Computed values

WC gives ordered Ge2.5Si0.5N4 (R-3m) a theoretical VBM–CBM gap of 2.12 eV. LDA gives HfNiGe2 (Pmc21) (+1.5% biaxial strain in the (001) plane) a theoretical VBM–CBM gap of 0.00 eV. r2SCAN predicts that C2MoTiV (R3m) has a theoretical VBM–CBM gap of 0.00 eV. LAK gives CdPbTe2 (P4/mmm) a theoretical VBM–CBM gap of 0.00 eV.